{"compound": "amorphous InGaZnO4 of low density (4.75 g/cm³)", "system": "In atom (neighbours O at 2.04, 2.11, 2.15, 2.20, 2.27 and 2.56 Å; nearest metal Ga at 2.98 Å; 4.57 Å from the defect) at an O vacancy (charge +1; the missing O was bonded to 3 In; nearest metals In at 2.0 Å, In at 2.2 Å, In at 2.3 Å, Ga at 3.3 Å and Ga at 3.7 Å)", "method": "DFT-r2SCAN", "remark": "not checked against measurements; a learned potential made the glass; this method's Ga and In couplings were 30 to 70% too small in two measured radicals; the isotropic part lacks core polarization; this form is never the stable one in HSE06", "isotropic hyperfine parameter a for In-115 [MHz]": 100, "smallest-magnitude principal value of the ¹¹⁵In hyperfine tensor [MHz]": 99.0, "middle eigenvalue of the In-115 hyperfine matrix (ordered by magnitude) [MHz]": 99.0, "¹¹⁵In hyperfine coupling tensor principal component (largest in magnitude) [MHz]": 102}